Computed values

Within DFT-PBEsol, rhombohedral Li$_3$NbSe$_3$Te (space group R3m, rhombohedral) is found to have an elastic tensor component C$_{33}$ of 11.43 GPa, an elastic tensor component C$_{44}$ of 8.26 GPa, a Voigt-Reuss-Hill Poisson ratio ν$_{VRH}$ of 0.286, a longitudinal wave velocity of the polycrystalline aggregate of 2.205 km s⁻¹, a shear sound speed (polycrystalline) of 1.208 km s⁻¹ and a Debye temperature from elastic constants of 127.9 K.
Ti2RuSi2 (space group P4/mbm) was studied in MS-B86bl, where its E$_f$ equals -0.8 eV atom⁻¹.
Within DFT-r2SCAN, tetragonal Ge$_2$HfO$_8$Ti (space group I$\bar{4}$, tetragonal) is found to have a mean electronic dielectric constant ε$_∞$ of 5.166, a static refractive index n(0) averaged over directions of 2.273 and a signed birefringence (n$_ε$ − n$_ω$) of -0.092.
monoclinic H$_3$KSi (space group P2$_1$/m, monoclinic) was studied in DFT-PBEsol, where its computed min. direct gap equals 2.037 eV.
Zn4SSeTe2 (space group P3m1) was studied in r2SCAN+D3(BJ), where its hole effective mass m$_h$* harmonically averaged over directions equals 0.299 m_0.
Within EAM (force field), trigonal Al$_3$CuMo$_4$ (space group P3m1, trigonal) is found to have a lowest zone-centre optic mode frequency (negative when imaginary) of 25.65 1/cm.
NbMoIr2Al4 (space group P-4m2) was studied in r2SCAN+SOC, where its electronic density of states near the Fermi level (within about 0.2 eV) equals 0.546 states/eV per atom.
Within rVV10, rhombohedral Al$_5$N$_4$ (space group R$\bar{3}$m, rhombohedral) is found to have an electronic density of states near the Fermi level (within about 0.2 eV) of 0.043 states/eV per atom.
Within DFT-r2SCAN, tetragonal BeTe$_4$Zn$_3$ (space group I$\bar{4}$2m, tetragonal) (-1% biaxial strain parallel to (001)) is found to have a strain-induced change in total energy of 1.326 meV/atom and a mean in-plane stress σ$_∥$ (positive = tensile) of -0.800 GPa.
Within r2SCAN+D3(BJ), HfZrTiTeO5 (space group P1) is found to have a lowest zone-centre optic mode frequency (negative when imaginary) of 77.39 1/cm.
trigonal B$_2$GaP$_3$ (space group P3m1, trigonal) (-0.8% biaxial strain parallel to (0001)) was studied in DFT (LDA) (remark: doubtful: the k-mesh, or the interpolation on it, may be too coarse), where its mean in-plane stress σ$_∥$ (positive = tensile) equals -1.985 GPa.
Within DFT-HSE06, tetragonal Ag$_3$BaIn (space group I4mm, tetragonal) (remark: without LO-TO splitting) is found to have a highest phonon wavenumber at q = 0 (without LO–TO splitting) of 148 1/cm.
Within PET-OMAD-S (machine-learned potential), monoclinic AgInMg$_2$S$_4$ (space group Cm, monoclinic) (remark: without LO-TO splitting) is found to have a highest phonon wavenumber at q = 0 (without LO–TO splitting) of 377 1/cm.
Within DFT-PBEsol, tetragonal CdMg$_2$O$_4$Zn (space group P$\bar{4}$m2, tetragonal) is found to have a low-frequency dielectric constant of 8.
trigonal AlAsIn$_2$P$_2$ (space group P3m1, trigonal) was studied in N12, where its hole effective mass m$_h$* harmonically averaged over directions equals 0.210 m_0, its G$_{Hill}$ equals 37.62 GPa, its VRH Young's modulus equals 96.03 GPa, its elastic tensor component C$_{11}$ equals 129.3 GPa and its elastic tensor component C$_{12}$ equals 46.88 GPa.
Within PET-OMat-S (machine-learned potential), tetragonal Cd$_2$P$_4$SiSn (space group I$\bar{4}$, tetragonal) (-1.2% biaxial strain parallel to (110)) is found to have an average volume per atom of 24 Å3/atom.
tetragonal Mo$_3$S$_{12}$W (space group P4, tetragonal) was studied in r2SCAN+D3(BJ), where its E$_f$ equals -0.5 eV atom⁻¹.
Within PBEsol+SOC, monoclinic Pd$_6$Sc$_4$TiV (space group C2/m, monoclinic) is found to have an electronic density of states near the Fermi level (within about 0.4 eV) of 0.932 states/eV per atom, a highest spin magnetic moment among all atomic sites of 2.304 μ_B and a maximum magnitude of the site-projected orbital moment of 0.022 μ_B.
Within BEEF-vdW, tetragonal BeS$_5$Zn$_4$ (space group I$\bar{4}$m2, tetragonal) is found to have a lowest zone-centre optic mode frequency (negative when imaginary) of 70.44 1/cm.
Within EV93, monoclinic Lu$_2$NbO$_8$Ta (space group P2, monoclinic) is found to have a mean electronic dielectric constant ε$_∞$ of 4.686 and a static refractive index n(0) averaged over directions of 2.165.
monoclinic Ge$_2$LaO$_7$Sc (space group C2, monoclinic) was studied in DFT-r2SCAN (remark: doubtful), where its hole effective mass m$_h$* harmonically averaged over directions equals 1.704 m_0.
SrNiLiGa (space group R3m) was studied in rSCAN (remark: doubtful: it includes the strain energy of another functional's geometry), where its E$_f$ equals -0.3 eV atom⁻¹.
Within DFT (LDA), tetragonal Mg$_3$Te$_5$Zn$_2$ (space group I$\bar{4}$m2, tetragonal) (uniaxial strain ∥ [001]: +2.25%) is found to have a computed band gap E$_g$ of 1.6 eV.
WRu3Si4 (space group R3) (+2.25% shear strain between [11-20] and [1-100]) was studied in GAM, where its electronic density of states near the Fermi level (within about 0.2 eV) equals 0.535 states/eV per atom, its strain-induced change in total energy equals 3.120 meV/atom and its shear stress equals 3.443 GPa.